First-principles data

Within HSE03, ordered MnTe0.5Se0.5 in #156 (spins antiparallel between neighbouring (11-20) planes) is found to have a net magnetization of 0.00 Bohr magnetons per atom.